Computed values

Within rev-vdW-DF2, neutral $\mathrm{v_{Au}}$ in half-Heusler AuMnSn (24 atoms per supercell) is found to have a D(E) averaged from about 0.4 eV below to about 0.4 eV above E$_{F}$ of 0.387 states/eV per atom, a spin polarization near the Fermi level of 8.62 % and a highest spin magnetic moment among all atomic sites of 3.930 Bohr magnetons.